First-principles data

Calculations on a Si dangling bond (backed by two Si and one Ge, a centre of the Pb family) with N in place of the Si near the interface of SiO2 on Si0.75Ge0.25(001) pseudomorphic to Si (0.9 Å deep in Si0.75Ge0.25, measured from interface 1) with HSE06 hybrid DFT (remark: one site in one model; shallow levels aren't counted) yield a charge state stable throughout the band gap of Si0.75Ge0.25 of 0.00 e.